First-principles data

Formula; Space group; System; Functional; Result
Ti2Sn3O10; Cmm2; N on O's site; r2SCAN, against HSE06's band edges; "donor ionization energy ΔED from the conduction band edge 3.30 eV; depth of the deepest energy level introduced by nitrogen 1.72 eV; acceptor CTL w.r.t. VBM 1.87 eV"
(1 0 -1) monoclinic Rh2Ga5 surface; C2/c; -; DFT-r2SCAN; vacuum work function 4.37 eV
Sc3Mg4Al; Immm; -; DFT-PBEsol; formation energy -0.13 eV atom⁻¹
(2-1-11) trigonal Ti6ON2 surface; P-31m; -; DFT-r2SCAN; vacuum work function 3.99 eV
cubic LiIrGa2; Fm-3m; -; r2SCAN+rVV10; "D_calc 10.37 g/cm³; energy above the lowest-energy combination of other phases -13 meV/atom; E_coh per atom 4.35 eV atom⁻¹; electronic density of states at the Fermi level N(EF) 0.35 per eV per atom"
monoclinic Mg2HgSe3; Cc; -; DFT-r2SCAN; mean atomic volume 27.3 A^3/atom
CaSc16Al47; I4/mmm; -; DFT-r2SCAN; mean atomic volume 17.4 A^3/atom
cubic Zr3InN; Pm-3m; -; r2SCAN+rVV10; magnetization M 0.00 μB per atom